{"compound": "clean InP(110) surface", "system": "etch step CCl4(g) → CCl3 (near the surface, with no covalent bond to it) + Cl (on 1 In) (CCl4 breaking its C-Cl bond), 1.47 nm^2 surface supercell", "method": "transition-state theory on rev-vdW-DF2//r2SCAN+rVV10", "remark": "not checked against measurements", "log10 of the gas-surface reaction rate per open site in s⁻¹ at 1 Torr and 25 °C, gas phase as the initial state": -0.3, "log10 of the gas-surface reaction rate per open site in s⁻¹ at 1 Torr and 250 °C, gas phase as the initial state": 0.9, "log10 of the gas-surface reaction rate per open site in s⁻¹ at 1 Torr and 600 °C, gas phase as the initial state": 1.8, "log10 of the rate coefficient in s⁻¹ for crossing the activation barrier from the adsorbed state, 25 °C": 4.6, "log10 of the rate coefficient in s⁻¹ for crossing the activation barrier from the adsorbed state, 250 °C": 8.3, "log10 of the rate coefficient in s⁻¹ for crossing the activation barrier from the adsorbed state, 600 °C": 10.3}